transition-state theory on HSE06-D3(BJ)//r²SCAN+rVV10 predicts that the reaction [C8H17O3P]H* + Ru(EtCp)2 → [C8H17O3P]Ru(EtCp)* + EtCpH (Ru(EtCp)2 = bis(ethylcyclopentadienyl)ruthenium) at a full inhibitor layer of octylphosphonic acid (bound by OctPO3H2 + OH* → PC8H18O3* + H2O; 4.1 per nm²), less one molecule per cell, on amorphous SiO₂ surface with an OH density of 4.1 nm⁻² (1.45 nm² cell, gas at 10 Pa) (remark: not checked against measurements; one patch of a glass that a learned potential made; the reference layer relaxed to a lower form; the separated products may be too high; the slab has a lower form; with estimated vibrations) has a −k_B d ln k_des/d(1/T) of the gaseous product at 250 °C of 1.30 eV and a common logarithm of k_des in s⁻¹ for the volatile product at 250 °C of 8.0.
transition-state theory on optB88-vdW//r²SCAN+rVV10 predicts that the reaction O-H* + HfCp(OMe)3 → O-Hf(C5H5)(OMe)2* + MeOH (HfCp(OMe)3 = (cyclopentadienyl)trimethoxohafnium) at a full inhibitor layer of aniline (bound by aniline + OH* → C6H6N* + H2O; 4.2 per nm²), less one molecule per cell, on amorphous HfO2 with 6.7 OH per nm² (1.19 nm² cell, gas at 10 Pa) (remark: not checked against measurements; one patch of a glass that a learned potential made; with estimated vibrations) has a −k_B d ln k_des/d(1/T) of the gaseous product at 250 °C of 0.48 eV and a common logarithm of k_des in s⁻¹ for the volatile product at 250 °C of 12.3.
transition-state theory on r²SCAN+rVV10 gives the reaction [C6H6N]* + Ta(NtBu)(NMe2)3 → NMe2* + [C6H6N]Ta(NtBu)(NMe2)2 (Ta(NtBu)(NMe2)3 = (tert-butylimido)tris(dimethylamido)tantalum) at a full inhibitor layer of aniline (bound by aniline → C6H6N* + ½ H2; 5.4 per nm²) on clean Cu(111) surface (1.48 nm² cell, gas at 10 Pa) (remark: not checked against measurements; a surface atom is drawn up, over an unknown barrier; with estimated vibrations) a −k_B d ln k_des/d(1/T) of the gaseous product at 250 °C of 1.34 eV, a log10 of the prefactor of desorption of the gaseous product in s⁻¹ at 250 °C of 20.0 and a common logarithm of k_des in s⁻¹ for the volatile product at 250 °C of 7.1.
transition-state theory on rev-vdW-DF2//r²SCAN+rVV10 predicts that the reaction Ru(EtCp)* + H2 → RuH* + EtCpH on amorphous WO3 with 4.1 OH per nm² (a model of tungsten's native oxide), carrying the product of O-H* + Ru(EtCp)(NC4H4) → O-Ru(EtCp)* + pyrrole (1.46 nm² cell, gas at 10 Pa) (remark: not checked against measurements; a structure isn't fully relaxed; one patch of a glass that a learned potential made; the reference surface relaxed to a lower form; with estimated vibrations) has a −k_B d ln k_des/d(1/T) of the gaseous product at 250 °C of 3.26 eV and a common logarithm of k_des in s⁻¹ for the volatile product at 250 °C of -12.5.
transition-state theory on HSE06-D3(BJ)//r²SCAN+rVV10 predicts that the reaction MoO2(acac)* + H2 → MoHO2* + Hacac on amorphous TiO2 with 4.1 OH per nm², carrying the product of O-H* + MoO2(acac)2 → O-MoO2(acac)* + Hacac (1.46 nm² cell, gas at 10 Pa) (remark: not checked against measurements; one patch of a glass that a learned potential made; the precursor's own reaction is doubtful) has a −k_B d ln k_des/d(1/T) of the gaseous product at 250 °C of 1.26 eV and a common logarithm of k_des in s⁻¹ for the volatile product at 250 °C of 6.0.
transition-state theory on ωB97M-V//r²SCAN+rVV10 predicts that the reaction CCTBA → Co2(CO)5(C6H10)* + CO (CCTBA = dicobalt hexacarbonyl tert-butylacetylene) on amorphous Si₃N₄ film surface with NH₂ and NH site densities of 4.3 and 4.3 nm⁻², respectively (1.16 nm² cell, gas at 10 Pa) (remark: not checked against measurements; a lower, reacted state exists; its edge-sharing tetrahedra may be unusually reactive; its electronic state is in doubt; one patch of a glass that a learned potential made; the reference surface relaxed to a lower form; the slab has a lower form) has a −k_B d ln k_des/d(1/T) of the gaseous product at 250 °C of 0.16 eV and a common logarithm of k_des in s⁻¹ for the volatile product at 250 °C of 12.4.
transition-state theory on optB88-vdW//r²SCAN+rVV10 gives the reaction C3H7O* + H2 → iPrOH + H* at a full inhibitor layer of isopropanol (bound by iPrOH → C3H7O* + ½ H2; 3.8 per nm²) on clean Ru(0001) surface (1.57 nm² cell, gas at 10 Pa) (remark: r2SCAN+rVV10 missed its lab check on layers' densities and losses) a −k_B d ln k_des/d(1/T) of the gaseous product at 250 °C of 0.65 eV and a common logarithm of k_des in s⁻¹ for the volatile product at 250 °C of 10.7.
transition-state theory on optB88-vdW//r²SCAN+rVV10 predicts that the reaction Ru(PhEt)(Et-chd) → Ru(PhEt)* + Et-chd (Ru(PhEt)(Et-chd) = (1-ethyl-1,4-cyclohexadiene)(ethylbenzene)ruthenium) on bare a-Al₂O₃ (1.11 nm² cell, gas at 10 Pa) (remark: not checked against measurements; one patch of a glass that a learned potential made) has a −k_B d ln k_des/d(1/T) of the gaseous product at 250 °C of 1.07 eV and a common logarithm of k_des in s⁻¹ for the volatile product at 250 °C of 6.5.
transition-state theory on rev-vdW-DF2//r²SCAN+rVV10 predicts that the reaction [C6H6N]* + Hf(NMe2)4 → NMe2* + [C6H6N]Hf(NMe2)3 (Hf(NMe2)4 = tetrakis(dimethylamido)hafnium) at a full inhibitor layer of aniline (bound by aniline + OH* → C6H6N* + H2O; 4.9 per nm²), less one molecule per cell, on hydroxylated wurtzite ZnO(0001), with 5.6 bridging OH per nm² (1.44 nm² cell, gas at 10 Pa) (remark: not checked against measurements; a surface atom is drawn up, over an unknown barrier; in the adsorbed product the ligand only bridges to the surface; other bonds change too; the polar slab has an unscreened field; with estimated vibrations) has a −k_B d ln k_des/d(1/T) of the gaseous product at 250 °C of 1.25 eV and a common logarithm of k_des in s⁻¹ for the volatile product at 250 °C of 11.3.
transition-state theory on rev-vdW-DF2//r²SCAN+rVV10 gives the reaction C3H9OSi* + H2O → C3H10OSi + OH* at a full inhibitor layer of (dimethylamino)trimethylsilane (bound by SiMe3(NMe2) + H* → SiC3H9* + C2H7N; 2.8 per nm²) on model of the native oxide film on cobalt, wurtzite CoO(0001) with bridging OH at a surface density of 5.7 nm⁻² (1.40 nm² cell, gas at 10 Pa) (remark: r2SCAN+rVV10 missed its lab check on layers' densities and losses; this method nearly closes the oxide's gap) a −k_B d ln k_des/d(1/T) of the gaseous product at 250 °C of 0.77 eV and a common logarithm of k_des in s⁻¹ for the volatile product at 250 °C of 11.3.
transition-state theory on HSE06-D3(BJ)//r²SCAN+rVV10 predicts that the reaction O-H* + MoF6 → O-MoF5* + HF (with that O pulled off the surface in the product's settled form) on amorphous InGaZnO₄ surface with an OH density of 6.9 nm⁻² (1.16 nm² cell, gas at 10 Pa) (remark: not checked against measurements; a lower, reacted state exists; one patch of a glass that a learned potential made; other bonds change too; the slab has a lower form; with estimated vibrations) has a −k_B d ln k_des/d(1/T) of the gaseous product at 250 °C of 0.86 eV and a common logarithm of k_des in s⁻¹ for the volatile product at 250 °C of 8.1.
transition-state theory on r²SCAN+rVV10 predicts that the reaction O-H* + HfCpCl3 → O-HfCl3* + CpH (HfCpCl3 = trichloro(cyclopentadienyl)hafnium) on amorphous RuO₂ film on Ru(0001) bearing 3.8 OH/nm² (model of the native oxide on Ru) (1.57 nm² cell, gas at 10 Pa) (remark: not checked against measurements; one patch of a glass that a learned potential made) has a −k_B d ln k_des/d(1/T) of the gaseous product at 250 °C of 0.80 eV, a log10 of the prefactor of desorption of the gaseous product in s⁻¹ at 250 °C of 16.8 and a common logarithm of k_des in s⁻¹ for the volatile product at 250 °C of 9.1.
transition-state theory on optB88-vdW//r²SCAN+rVV10 gives the reaction C3H8N* + H2 → NMe3 + H* at a full inhibitor layer of trimethylamine (bound by NMe3 → C3H8N* + ½ H2; 3.3 per nm²) on clean Mo(110) surface (1.54 nm² cell, gas at 10 Pa) (remark: r2SCAN+rVV10 missed its lab check on layers' densities and losses) a −k_B d ln k_des/d(1/T) of the gaseous product at 250 °C of 0.71 eV and a common logarithm of k_des in s⁻¹ for the volatile product at 250 °C of 10.3.
transition-state theory on r²SCAN+rVV10 gives the reaction Mo(CO)2(NO)* + H2 → Mo(CO)(NO)(H2)* + CO on TiN(111), with a full layer of O in the places of the next N, and H on one O in three, carrying the product of O-H* + Mo(MeCp)(CO)2(NO) → O-Mo(CO)2(NO)* + MeCpH (0.93 nm² cell, gas at 10 Pa) (remark: not checked against measurements) a −k_B d ln k_des/d(1/T) of the gaseous product at 250 °C of 0.14 eV, a log10 of the prefactor of desorption of the gaseous product in s⁻¹ at 250 °C of 13.8 and a common logarithm of k_des in s⁻¹ for the volatile product at 250 °C of 12.5.
transition-state theory on r²SCAN+rVV10 gives the reaction C3H7O* + H2O → iPrOH + OH* at a full inhibitor layer of isopropanol (bound by iPrOH → C3H7O* + ½ H2; 4.0 per nm²) on bare W(110) (1.48 nm² cell, gas at 10 Pa) (remark: this method missed its lab check on layers' densities and losses) a −k_B d ln k_des/d(1/T) of the gaseous product at 250 °C of 1.03 eV, a log10 of the prefactor of desorption of the gaseous product in s⁻¹ at 250 °C of 18.4 and a common logarithm of k_des in s⁻¹ for the volatile product at 250 °C of 8.5.
transition-state theory on r²SCAN+rVV10 gives the reaction Ru(PhEt)(Et-chd) → RuC8H12* + C8H10* (and then C8H10 leaves to the gas; Ru(PhEt)(Et-chd) = (1-ethyl-1,4-cyclohexadiene)(ethylbenzene)ruthenium) on amorphous Ta₂O₅ surface with an OH density of 4.7 nm⁻² (1.27 nm² cell, gas at 10 Pa) (remark: not checked against measurements; one patch of a glass that a learned potential made; the slab has a lower form) a −k_B d ln k_des/d(1/T) of the gaseous product at 250 °C of 0.63 eV, a log10 of the prefactor of desorption of the gaseous product in s⁻¹ at 250 °C of 17.3 and a common logarithm of k_des in s⁻¹ for the volatile product at 250 °C of 11.2.
transition-state theory on r²SCAN+rVV10 gives the reaction Ru(acac)(CO)2* + H2 → RuH(CO)2* + Hacac on Cu2O(100) with 5.6 bridging OH per nm² (a model of copper's native oxide), carrying the product of O-H* + Ru(acac)2(CO)2 → O-Ru(acac)(CO)2* + Hacac (1.43 nm² cell, gas at 10 Pa) (remark: not checked against measurements; the precursor's own reaction is doubtful; the reference surface relaxed to a lower form; the surface rearranged as it relaxed) a −k_B d ln k_des/d(1/T) of the gaseous product at 250 °C of 1.56 eV, a log10 of the prefactor of desorption of the gaseous product in s⁻¹ at 250 °C of 19.7 and a common logarithm of k_des in s⁻¹ for the volatile product at 250 °C of 4.7.
transition-state theory on rev-vdW-DF2//r²SCAN+rVV10 gives the reaction O-H* + MoF6 → O-MoF5* + HF on hydroxylated rutile-type SnO₂(110) with 4.7 μ1-OH and 4.7 μ2-OH per nm² (1.29 nm² cell, gas at 10 Pa) (remark: not checked against measurements; other bonds change too; sensitive to the slab's thickness) a −k_B d ln k_des/d(1/T) of the gaseous product at 250 °C of 0.53 eV and a common logarithm of k_des in s⁻¹ for the volatile product at 250 °C of 10.2.
transition-state theory on HSE06-D3(BJ)//r²SCAN+rVV10 gives the reaction O-H* + HfCl4 → O-HfCl3* + HCl on GaN(0001) with every outermost Ga atom capped, 75% by OH and 25% by H₂O (1.05 nm² cell, gas at 10 Pa) (remark: not checked against measurements; other bonds change too; the polar slab has an unscreened field; the slab has a lower form) a −k_B d ln k_des/d(1/T) of the gaseous product at 250 °C of 0.29 eV and a common logarithm of k_des in s⁻¹ for the volatile product at 250 °C of 11.6.
transition-state theory on r²SCAN+rVV10 gives the reaction C2H3O2* + H2 → AcOH + H* at a full inhibitor layer of acetic acid (bound by AcOH → C2H3O2* + H*; 3.2 per nm²) on clean (001) surface of C54-type TiSi₂ (1.57 nm² cell, gas at 10 Pa) (remark: this method missed its lab check on layers' densities and losses; other bonds change too; the slab has a lower form) a −k_B d ln k_des/d(1/T) of the gaseous product at 250 °C of 0.88 eV, a log10 of the prefactor of desorption of the gaseous product in s⁻¹ at 250 °C of 17.8 and a common logarithm of k_des in s⁻¹ for the volatile product at 250 °C of 9.3.
transition-state theory on HSE06-D3(BJ)//r²SCAN+rVV10 gives the reaction [C2H5O]* + HfCl4 → Cl* + [C2H5O]HfCl3 at a full inhibitor layer of ethanol (bound by EtOH + OH* → C2H5O* + H2O; 3.4 per nm²) on amorphous MoO3 with 4.1 OH per nm² (a model of molybdenum's native oxide) (1.46 nm² cell, gas at 10 Pa) (remark: not checked against measurements; one patch of a glass that a learned potential made; with estimated vibrations) a −k_B d ln k_des/d(1/T) of the gaseous product at 250 °C of 1.01 eV and a common logarithm of k_des in s⁻¹ for the volatile product at 250 °C of 9.8.
transition-state theory on rev-vdW-DF2//r²SCAN+rVV10 predicts that the reaction N-H* + HfCl4 → N-HfCl3* + HCl at a full inhibitor layer of butanethiol (bound by BuSH + NH2* → C4H9S* + NH3; 3.4 per nm²), less one molecule per cell, on NH₂- and H-passivated Si(100)-(2×1) with one of each on every dimer and the NH₂ groups lined up on a single side of the row (1.18 nm² cell, gas at 10 Pa) (remark: not checked against measurements; with estimated vibrations) has a −k_B d ln k_des/d(1/T) of the gaseous product at 250 °C of 0.22 eV and a common logarithm of k_des in s⁻¹ for the volatile product at 250 °C of 12.4.
transition-state theory on r²SCAN+rVV10 predicts that the reaction Ru(cymene)(chd·H)* + H2 → RuH(cymene)* + chd·H2 on hydroxylated monoclinic ZrO2(-111), with 4.5 bridging OH per nm², carrying the product of O-H* + Ru(cymene)(chd) → O-Ru(cymene)(chd·H)* (1.33 nm² cell, gas at 10 Pa) (remark: not checked against measurements) has a −k_B d ln k_des/d(1/T) of the gaseous product at 250 °C of 1.04 eV, a log10 of the prefactor of desorption of the gaseous product in s⁻¹ at 250 °C of 18.1 and a common logarithm of k_des in s⁻¹ for the volatile product at 250 °C of 8.1.
transition-state theory on optB88-vdW//r²SCAN+rVV10 predicts that the reaction N-H* + SiMe3(NMe2) → N-SiMe3* + HNMe2 (SiMe3(NMe2) = (dimethylamino)trimethylsilane) on theta-TaN(0001), NH-terminated, with NH filling all sites of the next N layer (0.89 nm² cell, gas at 10 Pa) (remark: not checked against measurements; a structure isn't fully relaxed; its electronic state is in doubt) has a −k_B d ln k_des/d(1/T) of the gaseous product at 250 °C of 0.42 eV and a common logarithm of k_des in s⁻¹ for the volatile product at 250 °C of 11.9.